DFT results

crystal & space group & system & method & remark & result \\
\hline
CsRb2Au3As2 & R-3m & Ag substituting for Au, 1 in 12 & GGA-PBEsol & - & theoretical largest gap near E$_F$ 1.056 eV; theoretical electronic gap between occupied and empty levels 1.056 eV \\
Al2 Nb1 O8 Ta1 & Cm & - & HSE06@PBE & - & theoretical largest gap near E$_F$ 5.657 eV; theoretical electronic gap between occupied and empty levels 5.657 eV \\
Cs2BaCd2Se4 & C2/m & (010) surface, 6.7 Å film & HISS+SOC & doubtful: it includes the strain energy of another functional's geometry & E$_{surf}$ 0.48 J/m^2 \\
BaPdZn2 & R3m & (11-20) surface, 4.4 Å film & HSE12s & - & DOS within ~0.2 eV of E$_F$ 0.575 states/eV per atom \\